Relaxed structures from a DFT study of O on P's site at the Ga core of the 30° Shockley partial in GaP (F-43m)

They can include metastable forms and reference structures, such as a clean host or a free molecule. Learned potentials proposed many of the starting structures, and made any amorphous part.

The defect in the perfect supercell (Ga288OP287, charge -1), relaxed in r2SCAN:
576
Lattice="20.0321 -18.8864 0 20.0321 18.8864 0 0 0 15.4207" pbc="T T T"
P 20.026 -16.53 -0.001
Ga 22.252 -15.741 -0.001
P 15.579 -13.383 -0.001
P 22.257 -13.379 -0.001
Ga 17.804 -12.595 -0.001
Ga 24.483 -12.589 -0.001
P 11.129 -10.232 0
P 17.806 -10.232 0
P 24.487 -10.228 -0.001
Ga 13.354 -9.445 0
Ga 20.032 -9.444 0
P 13.355 -7.082 0
P 20.034 -7.082 0
Ga 8.902 -6.296 0
Ga 15.581 -6.295 0
Ga 22.262 -6.295 0
P 8.901 -3.934 0
P 15.581 -3.933 0
P 22.264 -3.934 -0.001
Ga 24.495 -3.152 -0.001
Ga 4.444 -3.148 -0.001
Ga 11.127 -3.146 0
Ga 17.809 -3.147 0
P 4.448 -0.787 -0.001
P 11.128 -0.784 0
P 17.808 -0.785 0
P 24.49 -0.79 -0.001
Ga 6.673 0.002 -0.001
Ga 13.354 0.004 0
Ga 20.036 0 0
P 6.676 2.363 -0.001
P 13.354 2.365 -0.001
P 20.034 2.361 0
P 26.714 2.356 -0.001
Ga 22.261 3.146 0
Ga 28.943 3.138 -0.002
Ga 8.902 3.155 -0.001
Ga 15.58 3.155 -0.001
P 8.904 5.516 -0.001
P 15.578 5.516 -0.001
P 22.259 5.508 0
P 28.937 5.502 -0.001
Ga 17.805 6.301 -0.001
Ga 24.486 6.293 0
Ga 31.162 6.291 -0.001
P 17.803 8.66 -0.001
P 24.483 8.655 0
Ga 20.029 9.445 0
Ga 26.709 9.441 0
P 20.027 11.805 -0.001
P 26.708 11.803 0
Ga 15.562 12.604 0.001
Ga 22.252 12.591 -0.001
P 22.25 14.951 -0.001
Ga 18.914 -15.743 1.926
P 18.918 -13.38 1.927
P 25.596 -13.376 1.927
Ga 14.467 -12.595 1.926
Ga 21.143 -12.592 1.927
P 14.468 -10.232 1.927
P 21.146 -10.23 1.927
P 27.824 -10.226 1.926
Ga 10.016 -9.445 1.927
Ga 16.693 -9.444 1.927
Ga 23.373 -9.442 1.926
Ga 30.051 -9.431 1.925
P 10.015 -7.083 1.927
P 16.694 -7.082 1.927
P 23.376 -7.081 1.926
P 30.053 -7.075 1.921
Ga 12.241 -6.295 1.927
Ga 18.921 -6.295 1.927
Ga 25.605 -6.293 1.924
Ga 32.284 -6.282 1.916
P 5.56 -3.935 1.927
P 12.241 -3.934 1.927
P 18.922 -3.934 1.927
P 25.617 -3.934 1.92
P 32.265 -3.929 1.869
Ga 27.863 -3.157 1.9
Ga 34.49 -3.163 1.915
Ga 7.786 -3.147 1.927
Ga 14.468 -3.146 1.927
Ga 21.151 -3.149 1.927
P 1.106 -0.789 1.925
P 7.788 -0.786 1.927
P 14.468 -0.784 1.927
P 21.149 -0.787 1.927
P 27.834 -0.796 1.921
P 34.494 -0.795 1.921
Ga 3.331 -0.002 1.926
Ga 10.014 0.004 1.927
Ga 16.695 0.003 1.927
Ga 23.378 -0.003 1.926
Ga 30.07 -0.036 1.899
Ga 36.715 -0.008 1.925
P 30.055 2.34 1.92
P 3.336 2.36 1.927
P 10.015 2.365 1.927
P 16.693 2.364 1.927
P 23.374 2.359 1.927
P 36.722 2.356 1.926
Ga 5.561 3.149 1.927
Ga 18.92 3.15 1.927
Ga 25.603 3.142 1.926
Ga 32.274 3.138 1.923
Ga 12.241 3.156 1.926
P 12.241 5.516 1.925
P 18.919 5.51 1.927
P 25.599 5.505 1.927
P 32.274 5.503 1.926
Ga 7.79 6.301 1.926
Ga 14.465 6.312 1.925
Ga 21.145 6.296 1.927
Ga 27.826 6.29 1.927
P 14.46 8.673 1.917
P 21.144 8.656 1.927
P 27.823 8.653 1.927
Ga 23.369 9.442 1.928
Ga 16.688 9.45 1.926
P 16.686 11.808 1.923
P 23.368 11.804 1.927
Ga 18.91 12.593 1.926
Ga 25.593 12.59 1.927
P 18.901 14.952 1.917
Ga 21.128 15.735 1.925
Ga 28.944 -6.294 3.85
P 28.945 -3.936 3.848
Ga 24.5 -3.152 3.849
Ga 31.176 -3.159 3.822
P 31.165 -0.797 3.848
Ga 26.723 -0.01 3.85
Ga 33.388 -0.009 3.85
Ga 28.945 3.133 3.849
P 20.029 -16.527 3.854
Ga 22.254 -15.74 3.854
P 15.58 -13.38 3.855
P 22.257 -13.378 3.855
Ga 17.805 -12.593 3.854
Ga 24.483 -12.589 3.854
P 11.129 -10.233 3.855
P 17.807 -10.231 3.855
P 24.485 -10.229 3.855
Ga 13.354 -9.445 3.855
Ga 20.033 -9.443 3.855
Ga 26.712 -9.44 3.854
P 13.355 -7.083 3.855
P 20.035 -7.082 3.855
P 26.714 -7.081 3.854
Ga 8.901 -6.296 3.855
Ga 15.581 -6.295 3.855
Ga 22.263 -6.295 3.854
P 8.901 -3.934 3.855
P 15.581 -3.933 3.855
P 22.267 -3.934 3.854
P 35.606 -3.935 3.851
Ga 4.444 -3.149 3.854
Ga 11.127 -3.146 3.855
Ga 17.809 -3.146 3.855
P 4.447 -0.787 3.854
P 11.128 -0.785 3.855
P 17.808 -0.785 3.855
P 24.492 -0.79 3.853
P 37.834 -0.79 3.853
Ga 6.673 0.001 3.855
Ga 13.354 0.004 3.855
Ga 20.036 0 3.855
P 6.675 2.362 3.855
P 13.354 2.365 3.854
P 20.034 2.361 3.855
P 26.716 2.354 3.853
P 33.387 2.355 3.853
Ga 22.262 3.146 3.855
Ga 35.61 3.143 3.854
Ga 8.901 3.152 3.855
Ga 15.58 3.155 3.854
P 8.903 5.511 3.854
P 15.578 5.515 3.853
P 22.259 5.507 3.855
P 28.938 5.499 3.854
Ga 11.129 6.303 3.854
Ga 17.805 6.3 3.854
Ga 24.486 6.292 3.855
Ga 31.162 6.29 3.854
P 11.129 8.661 3.854
P 17.803 8.659 3.853
P 24.483 8.654 3.855
Ga 20.029 9.445 3.855
Ga 26.709 9.441 3.855
Ga 13.355 9.452 3.852
P 13.352 11.809 3.852
P 20.028 11.805 3.853
P 26.708 11.803 3.855
Ga 15.577 12.593 3.854
Ga 22.253 12.591 3.854
P 22.25 14.952 3.853
Ga 17.798 15.735 3.852
Ga 20.025 18.883 3.854
Ga 18.916 -15.741 5.782
P 18.918 -13.379 5.782
P 25.596 -13.377 5.782
Ga 14.467 -12.594 5.782
Ga 21.144 -12.591 5.782
P 14.468 -10.232 5.782
P 21.146 -10.23 5.782
P 27.824 -10.228 5.783
Ga 10.016 -9.446 5.782
Ga 16.694 -9.444 5.782
Ga 23.373 -9.442 5.782
P 10.015 -7.083 5.782
P 16.695 -7.082 5.782
P 23.375 -7.081 5.782
P 30.051 -7.08 5.783
Ga 12.241 -6.295 5.782
Ga 18.922 -6.295 5.782
Ga 25.604 -6.295 5.783
Ga 32.278 -6.289 5.783
P 5.56 -3.935 5.782
P 12.241 -3.933 5.782
P 18.923 -3.933 5.782
P 25.607 -3.935 5.782
P 32.271 -3.933 5.782
Ga 27.839 -3.154 5.783
Ga 34.495 -3.154 5.783
Ga 7.786 -3.147 5.783
Ga 14.468 -3.146 5.782
Ga 21.153 -3.149 5.782
P 1.108 -0.788 5.783
P 7.787 -0.786 5.782
P 14.467 -0.784 5.782
P 21.151 -0.788 5.782
P 27.83 -0.792 5.782
P 34.498 -0.791 5.783
Ga 3.333 -0.001 5.783
Ga 10.014 0.003 5.782
Ga 16.694 0.003 5.783
Ga 23.381 -0.005 5.782
Ga 30.059 -0.014 5.783
Ga 36.721 -0.006 5.783
P 3.336 2.361 5.782
P 10.015 2.363 5.782
P 16.693 2.365 5.783
P 23.375 2.358 5.782
P 30.052 2.351 5.782
P 36.723 2.358 5.782
Ga 5.562 3.149 5.783
Ga 18.92 3.15 5.783
Ga 25.605 3.14 5.782
Ga 32.276 3.14 5.782
Ga 12.241 3.153 5.783
P 12.241 5.513 5.783
P 18.918 5.51 5.783
P 25.6 5.503 5.782
P 32.274 5.504 5.782
Ga 7.79 6.3 5.783
Ga 14.467 6.303 5.783
Ga 21.145 6.296 5.783
Ga 27.827 6.288 5.782
P 14.464 8.662 5.783
P 21.143 8.656 5.783
P 27.823 8.652 5.782
Ga 10.019 9.449 5.783
Ga 16.691 9.447 5.783
Ga 23.369 9.442 5.783
P 16.69 11.806 5.783
P 23.368 11.804 5.783
Ga 18.915 12.591 5.783
Ga 25.593 12.59 5.783
P 18.913 14.952 5.783
Ga 21.137 15.736 5.783
P 20.029 -16.527 7.71
Ga 22.254 -15.74 7.71
P 15.58 -13.38 7.71
P 22.257 -13.378 7.71
Ga 17.805 -12.593 7.71
Ga 24.483 -12.589 7.711
P 11.129 -10.233 7.71
P 17.807 -10.231 7.71
P 24.485 -10.229 7.71
Ga 13.354 -9.445 7.71
Ga 20.033 -9.443 7.71
Ga 26.712 -9.44 7.711
P 13.355 -7.082 7.71
P 20.035 -7.082 7.71
P 26.714 -7.081 7.712
Ga 8.901 -6.296 7.71
Ga 15.581 -6.295 7.71
Ga 22.263 -6.295 7.711
Ga 28.944 -6.294 7.716
P 8.901 -3.934 7.71
P 15.581 -3.933 7.71
P 22.267 -3.934 7.711
P 28.946 -3.935 7.717
P 35.605 -3.934 7.715
Ga 24.499 -3.152 7.716
Ga 31.177 -3.159 7.743
Ga 4.444 -3.149 7.711
Ga 11.127 -3.146 7.71
Ga 17.809 -3.147 7.71
P 4.447 -0.787 7.711
P 11.128 -0.785 7.71
P 17.808 -0.785 7.71
P 24.492 -0.79 7.712
P 31.165 -0.797 7.717
P 37.833 -0.789 7.712
Ga 6.673 0.001 7.71
Ga 13.354 0.004 7.71
Ga 20.037 0 7.71
Ga 26.723 -0.01 7.716
Ga 33.388 -0.01 7.716
P 6.675 2.362 7.71
P 13.354 2.365 7.711
P 20.034 2.361 7.71
P 26.715 2.354 7.712
P 33.387 2.355 7.712
Ga 22.262 3.146 7.71
Ga 28.945 3.134 7.716
Ga 35.61 3.143 7.711
Ga 8.901 3.152 7.71
Ga 15.58 3.155 7.711
P 8.903 5.512 7.711
P 15.578 5.515 7.713
P 22.259 5.507 7.71
P 28.938 5.5 7.711
Ga 11.129 6.303 7.711
Ga 17.805 6.3 7.711
Ga 24.486 6.292 7.71
Ga 31.162 6.29 7.711
P 11.129 8.661 7.712
P 17.803 8.659 7.712
P 24.484 8.654 7.71
Ga 20.029 9.445 7.71
Ga 26.71 9.44 7.71
Ga 13.355 9.453 7.714
P 13.352 11.81 7.715
P 20.027 11.805 7.712
P 26.708 11.803 7.71
Ga 15.577 12.593 7.712
Ga 22.252 12.591 7.711
P 22.25 14.952 7.713
Ga 17.797 15.735 7.714
Ga 20.025 18.883 7.711
Ga 18.914 -15.743 9.639
P 18.918 -13.38 9.638
P 25.596 -13.376 9.638
Ga 14.467 -12.595 9.639
Ga 21.143 -12.592 9.638
P 14.468 -10.232 9.638
P 21.146 -10.23 9.638
P 27.824 -10.226 9.639
Ga 10.016 -9.445 9.638
Ga 16.693 -9.444 9.638
Ga 23.373 -9.442 9.639
Ga 30.051 -9.431 9.64
P 10.015 -7.083 9.637
P 16.694 -7.082 9.638
P 23.376 -7.081 9.638
P 30.053 -7.075 9.644
Ga 12.241 -6.295 9.638
Ga 18.921 -6.295 9.638
Ga 25.605 -6.293 9.642
P 5.561 -3.935 9.638
P 12.241 -3.933 9.638
P 18.922 -3.934 9.637
P 25.617 -3.934 9.644
Ga 7.786 -3.147 9.638
Ga 14.468 -3.146 9.638
Ga 21.152 -3.149 9.638
P 1.105 -0.789 9.64
P 7.788 -0.786 9.638
P 14.468 -0.784 9.638
P 21.149 -0.787 9.637
P 27.834 -0.796 9.644
P 34.494 -0.795 9.644
Ga 3.331 -0.002 9.639
Ga 10.014 0.004 9.638
Ga 16.695 0.003 9.638
Ga 23.378 -0.004 9.639
Ga 36.714 -0.008 9.641
P 30.054 2.341 9.644
P 3.336 2.36 9.638
P 10.015 2.365 9.638
P 16.693 2.364 9.638
P 23.374 2.359 9.638
P 36.722 2.356 9.639
Ga 5.561 3.149 9.638
Ga 18.92 3.15 9.638
Ga 25.603 3.142 9.638
Ga 32.274 3.138 9.642
Ga 12.241 3.156 9.639
P 12.241 5.516 9.64
P 18.919 5.51 9.638
P 25.599 5.505 9.637
P 32.274 5.503 9.638
Ga 7.79 6.301 9.639
Ga 14.465 6.313 9.641
Ga 21.145 6.295 9.637
Ga 27.826 6.29 9.638
P 14.46 8.673 9.649
P 21.144 8.656 9.638
P 27.823 8.653 9.637
Ga 23.369 9.442 9.637
Ga 16.687 9.451 9.639
P 16.686 11.809 9.643
P 23.368 11.803 9.638
Ga 18.91 12.594 9.639
Ga 25.593 12.59 9.638
P 18.901 14.952 9.648
Ga 21.128 15.735 9.641
Ga 32.284 -6.28 9.651
P 32.263 -3.927 9.697
Ga 27.862 -3.157 9.665
Ga 34.488 -3.163 9.651
Ga 30.07 -0.035 9.665
P 20.026 -16.53 11.566
Ga 22.251 -15.741 11.566
P 15.579 -13.383 11.566
P 22.257 -13.379 11.566
Ga 17.803 -12.594 11.566
Ga 24.483 -12.589 11.566
P 11.129 -10.232 11.565
P 17.806 -10.232 11.565
P 24.487 -10.228 11.566
Ga 13.354 -9.445 11.565
Ga 20.032 -9.444 11.566
Ga 26.714 -9.436 11.568
P 13.355 -7.082 11.565
P 20.034 -7.082 11.565
P 26.718 -7.078 11.567
Ga 8.902 -6.296 11.565
Ga 15.581 -6.295 11.565
Ga 22.262 -6.295 11.566
Ga 28.946 -6.281 11.58
P 8.901 -3.934 11.565
P 15.581 -3.933 11.565
P 22.264 -3.934 11.566
P 28.999 -3.928 11.588
P 35.558 -3.929 11.605
Ga 24.495 -3.152 11.566
Ga 4.444 -3.148 11.566
Ga 11.127 -3.146 11.565
Ga 17.809 -3.147 11.565
P 31.175 -0.85 11.588
P 4.448 -0.787 11.566
P 11.128 -0.784 11.565
P 17.808 -0.785 11.565
P 24.49 -0.79 11.566
P 37.824 -0.795 11.569
Ga 6.673 0.002 11.566
Ga 13.354 0.004 11.565
Ga 20.036 0 11.565
Ga 26.721 -0.008 11.57
Ga 33.376 -0.017 11.58
Ga 40.049 -0.007 11.567
P 33.385 2.349 11.567
P 6.676 2.363 11.566
P 13.354 2.365 11.566
P 20.034 2.361 11.565
P 26.714 2.355 11.566
Ga 22.261 3.146 11.565
Ga 28.943 3.138 11.566
Ga 35.607 3.139 11.568
Ga 8.902 3.155 11.566
Ga 15.58 3.155 11.566
P 8.905 5.516 11.566
P 15.578 5.516 11.566
P 22.259 5.508 11.565
P 28.937 5.502 11.566
Ga 11.129 6.312 11.567
Ga 17.805 6.301 11.566
Ga 24.486 6.293 11.565
Ga 31.162 6.291 11.565
P 11.131 8.672 11.569
P 17.803 8.66 11.566
P 24.483 8.655 11.565
Ga 20.029 9.445 11.565
Ga 26.709 9.441 11.565
Ga 13.346 9.491 11.58
P 20.027 11.805 11.566
P 26.708 11.803 11.565
P 13.33 11.853 11.606
Ga 15.561 12.604 11.565
Ga 22.252 12.59 11.566
P 22.25 14.951 11.566
Ga 17.758 15.73 11.579
Ga 31.287 -3.237 11.772
Ga 18.905 -15.749 13.493
P 18.916 -13.384 13.493
P 25.599 -13.373 13.493
Ga 14.467 -12.595 13.493
Ga 21.141 -12.593 13.493
P 14.467 -10.232 13.493
P 21.145 -10.231 13.493
P 27.835 -10.214 13.493
Ga 10.016 -9.445 13.493
Ga 16.693 -9.444 13.493
Ga 23.372 -9.442 13.493
Ga 30.066 -9.396 13.493
P 10.015 -7.083 13.493
P 16.694 -7.082 13.493
P 23.374 -7.082 13.493
P 30.095 -7.034 13.493
Ga 12.241 -6.295 13.493
Ga 18.921 -6.295 13.493
Ga 25.603 -6.294 13.493
Ga 32.275 -6.042 13.496
P 5.561 -3.935 13.493
P 12.241 -3.933 13.493
P 18.921 -3.934 13.493
P 25.609 -3.935 13.493
O 32.287 -3.942 13.5
Ga 27.845 -3.163 13.492
Ga 34.261 -3.234 13.495
Ga 7.787 -3.147 13.493
Ga 14.468 -3.146 13.493
Ga 21.15 -3.149 13.493
P 1.106 -0.789 13.493
P 7.788 -0.785 13.493
P 14.468 -0.784 13.493
P 21.148 -0.787 13.493
P 27.834 -0.795 13.493
P 34.469 -0.849 13.493
Ga 3.331 -0.001 13.493
Ga 10.014 0.004 13.493
Ga 16.695 0.003 13.493
Ga 23.377 -0.004 13.493
Ga 30.07 -0.017 13.492
Ga 36.686 -0.033 13.493
P 30.052 2.349 13.493
P 36.714 2.342 13.493
P 3.336 2.361 13.493
P 10.015 2.365 13.493
P 16.693 2.364 13.493
P 23.374 2.359 13.493
Ga 18.921 3.15 13.493
Ga 25.602 3.143 13.493
Ga 32.274 3.14 13.492
Ga 5.562 3.152 13.493
Ga 12.241 3.156 13.493
P 12.241 5.516 13.493
P 18.919 5.51 13.493
P 25.598 5.506 13.493
P 32.274 5.504 13.493
Ga 7.793 6.311 13.493
Ga 14.465 6.312 13.493
Ga 21.145 6.296 13.493
Ga 27.825 6.291 13.493
P 14.463 8.672 13.493
P 21.143 8.656 13.493
P 27.823 8.654 13.493
Ga 23.369 9.442 13.493
Ga 16.688 9.454 13.493
P 16.683 11.811 13.493
P 23.368 11.803 13.493
Ga 18.907 12.591 13.493
Ga 25.593 12.59 13.493
P 18.903 14.951 13.493
Ga 21.128 15.736 13.493
Ga 31.287 -3.238 15.218
Ga 26.714 -9.437 15.418
P 26.718 -7.078 15.418
Ga 28.946 -6.282 15.406
P 28.999 -3.929 15.397
P 35.56 -3.929 15.382
P 31.176 -0.851 15.397
P 37.824 -0.794 15.417
Ga 26.721 -0.008 15.416
Ga 33.377 -0.016 15.406
Ga 40.049 -0.007 15.419
P 33.385 2.35 15.418
Ga 35.608 3.139 15.417
Ga 11.129 6.312 15.419
P 11.131 8.671 15.417
Ga 13.346 9.489 15.406
P 13.331 11.851 15.383
Ga 17.76 15.731 15.406
